DFT results

We ran DFT (PBE) on cubic perovskite PbHfO₃ (relaxed from Pm-3m) and found that its unit cell dimension a is 4.153 Å, its ρ_calc is 10.06 g/cm^3, its average nearest-neighbour interatomic distance is 2.248 Å and its shortest Pb–X distance (X any atom) is 2.936 Å.

When InGaY₂N₄ (P4̄2m) is calculated with DFT (PBE), the unit cell dimension a is 5.087 Å, the lattice parameter c is 4.962 Å, the ρ_calc is 5.411 g/cm^3, the average nearest-neighbour interatomic distance is 2.112 Å, the d_min(Y–first shell) is 2.246 Å and the longest center-to-vertex distance in the Y coordination polyhedron is 2.246 Å.

We ran DFT (r2SCAN) on TiCu3O4 (P2/m) (at 4.5 GPa) and found that its unit cell dimension a is 5.326 Å, its unit-cell edge length b is 2.932 Å, its lattice parameter c is 5.994 Å, its ρ_calc is 5.653 g/cm^3, its average nearest-neighbour interatomic distance is 1.857 Å and its d_min(O–first shell) is 1.788 Å.

We ran DFT (PBE) on FePdB2 (Amm2) (+1.2% biaxial strain in the (001) plane) and found that its unit cell dimension a is 3.095 Å, its unit-cell edge length b is 3.124 Å, its lattice parameter c is 7.794 Å, its ρ_calc is 8.104 g/cm^3, its average nearest-neighbour interatomic distance is 2.001 Å and its d_min(Fe–first shell) is 2.163 Å.